{"formula": "Cu diffusion along the (21-31) twin boundary in hcp Ru", "xc": "RPBE", "remark": "the same calculation in r2SCAN missed its lab check", "migration barrier of the pair of substitutional Cu and a vacancy on Ru sites (along [-12-1-3]) [eV]": 1.62, "migration barrier of the pair of substitutional Cu and a vacancy on Ru sites (in the plane, perpendicular to [-12-1-3]) [eV]": 1.62, "migration barrier of the Cu interstitial or interstitialcy (along [-12-1-3]) [eV]": 1.16, "migration barrier of the Cu interstitial or interstitialcy (in the plane, perpendicular to [-12-1-3]) [eV]": 1.69}